Computed values

| Formula | System | Theory | Remark | Result |
|---|---|---|---|---|
| (001)-oriented SnF4 surface | reaction SnI3* + F* + SiI4(g) → SnI4* + SiFI3(g) at a top Sn atom (originally bonded to 6 F), in-plane supercell area: 1.65 nm2 | ωB97M-V//r2SCAN+rVV10 | not checked against measurements; a state may be metastable | energy of reaction for ligand uptake -0.62 eV |
| SiH3 adsorbed on Si-terminated MnP-type RhSi(011) (axes b < a < c) precovered with 10.1 F per nm² | 1.58 nm² cell | optB88-vdW//rev-vdW-DF2 | the same calculation in rev-vdW-DF2 missed its lab check on clean surfaces; the surface itself rearranges; the layer rearranges into a lower form than its reference; the layer has a lower arrangement that the search missed; may include a further rebuilding of the surface | formation energy relative to SiH4(g) and H2(g) -1.22 eV |